- (001) CrSi₂ surface in Fddd, No. 70, 10.5-Å-thick slab: r2SCAN mean distance to the nearest neighbour 2.422 Å, distance between the film's outermost nuclei 8.552 Å, shortest distance between two atoms 2.403 Å
- C₃NH₅Br in P1̄, No. 2, two-dimensional structure, 1-layer-thick film: HSE06+D3 calculated band gap 4.99 eV
- LaRhSi2 in C2/c: r2SCAN+SOC density of states within about 0.4 eV of the Fermi level 0.505 states/eV per atom
- monoclinic ZrO₂ in P2₁/c, No. 14, Pt_{Zr}, sublattice concentration 1/8: r2SCAN+rVV10 (remark: doubtful: it includes the strain energy of another functional's geometry) substitution energy 10.54 eV
- (101) BaMg₂Bi₂ surface in I4/mmm, No. 139, 13.2-Å-thick slab: PBEsol electron affinity 3.82 eV
- TaNbW₄ in P3̄m1, No. 164: optPBE-vdW density of states within about 0.2 eV of the Fermi level 0.437 states/eV per atom
- (001) HfTaGe surface in P4/nmm, No. 129, 22.2-Å-thick slab: optB88-vdW (remark: doubtful: it includes the strain energy of another functional's geometry) surface energy 2.30 J/m2
- Sr₂TeBr₂ in R3̄m, No. 166, two-dimensional structure, 3-layer slab: HSEsol+SOC electron affinity 2.78 eV
- Ca5Ag in P4/mmm, (110) surface, 10.6 Å film: LDA work function 1.88 eV
- Nb8Sn in I4/mmm: PBEsol bulk modulus 172 GPa
- TiNb₇ in I4/mmm, No. 139, Hf_{Nb} (site 1 of 3), sublattice concentration 1/28: PET-MAD-S 1.6 (machine-learned potential) substitution energy 0.28 eV
- BaCa₂MgSi₂O₈ in P3̄, No. 147: PBEsol (remark: doubtful) hole mass (harmonic mean over directions) 3.583 m_e
- (110) V₄MnAl surface in P4/mmm, No. 123, 4.2-Å-thick slab: HSEsol work function 4.64 eV
- Mg₂PdNi in P4/mmm, No. 123: r2SCAN density of states within about 0.4 eV of the Fermi level 0.358 states/eV per atom
- ZnGaNO in Pca2₁, No. 29, Ti_{Ga}, sublattice concentration 1/8: r2SCAN+rVV10 (remark: doubtful) substitution energy -1.22 eV
- Ca₃Cu₂ in P4/mbm, No. 127, Sc_{Ca} (6-fold site), sublattice concentration 1/18: r2SCAN+SOC density of states within about 0.4 eV of the Fermi level 0.674 states/eV per atom